Computed values

HSE12s gives a substitutional chlorine impurity at the sulfur site (Cl_S) (site 2 of 4) in orthorhombic ZrMo3S8 [Imm2] (site fraction 1/16) an electronic density of states near the Fermi level (within about 0.4 eV) of 0.158 states/eV per atom.
r²SCAN predicts that monoclinic Sn4PtS3Se7 [Cm] (remark: doubtful: differences from other cells or methods may come from unequal k-meshes, smearings or other settings) has a hole effective mass mh* harmonically averaged over directions of 0.659 m_e.
GGA-PBEsol predicts that triclinic Be2SnPbPAs3 [P1] has a calculated band gap of 0.00 eV.
GGA-PBEsol predicts that a (100)-oriented tetragonal RbK2PtO4 surface [I-4m2] (12.7 Å slab) has a surface energy of 0.51 J/m².
PET-OMat-S (machine-learned potential) predicts that monoclinic Mg2Ge2PAs3 [C2] has a ΔHf of -0.27 eV atom⁻¹.
PET-OMat-S (machine-learned potential) predicts that a neutral Ni-on-Pt antisite (site 1 of 2) in Pt6PdNi8 [C2/m] (30-atom cell, from the pure elements) has an energy of formation of 0.24 eV.
HSE predicts that a (11-20)-oriented rhombohedral Al5P3AsSb surface [R3m] (4.0 Å slab) has a surface energy of 0.62 J/m².
DFT-LDA gives a neutral B vacancy (site 2 of 2) in BaBS3 [P1] (30-atom cell) a calculated E_LUMO − E_HOMO of 0.103 eV.